compound  space group  experiment  method  remark  formation enthalpy [eV per atom]
LaPd2Ga  R-3m  -  RPA@r²SCAN  -  -0.83
CuHf2NZr  P4/mmm, no. 123  -  PET-OMat-S (machine-learned potential)  -  -0.73
In3AlP4  P-4m2  -  r2SCAN  -  -0.46
F2Xe  I4/mmm, no. 139  formation enthalpy -162.8 kJ/mol (solid, 298.15 K)  rVV10  -  -0.69
ordered Sc0.5Al0.5N  R3m, no. 160  -  optB88-vdW  -  -1.67
Nb2Ni  Fmmm, no. 69  -  HSE06  -  -0.07
C3GeNb3Sn  Pmm2, no. 25  -  LDA  doubtful: it includes the strain energy of another functional's geometry  0.28
Al3Ti4  P6/mmm, no. 191  -  r²SCAN+SOC  -  -0.41
W6AlSi  Pm-3  -  HSE06  -  -0.06
ordered Hg0.4Zn0.6S0.4Te0.6  R3m, no. 160  -  LDA  doubtful: it includes the strain energy of another functional's geometry  -0.36
Hf3V2In  Cmmm  -  HSE06  -  -0.26
IrTi  Cmcm, no. 63  -  vdW-DF-C09  -  -0.90
Sn5Ge2Si3  Imm2  -  LDA  -  0.12
AuGeZn2  P63/mmc, no. 194  -  HSE06  -  0.12
Pb4SnTe7Zn2  R3m, no. 160  -  PBEsol  -  -0.27
SnGe4SSe4  R3m  -  r2SCAN  -  -0.22
Ag2BaInSn  I-4m2, no. 119  -  PET-MAD-S 1.6 (machine-learned potential)  -  -0.36
OsRe7  P-6m2, no. 187  -  PBEsol  -  -0.03
Fe2NiGa  F-43m  -  r²SCAN-L  -  -0.20
ordered Si0.125Ge0.875  P-4m2, no. 115  -  optB86b-vdW  -  0.01
F6MnTi  P-1, no. 2  -  r2SCAN  -  -3.43
AsCdCs  C2/m, no. 12  -  r2SCAN  -  -0.47
ordered Mg0.25Zn0.75S0.5Se0.5  R3m, no. 160  -  LDA  -  -0.90
BPt  P-3m1, no. 164  -  PBEsol  -  -0.21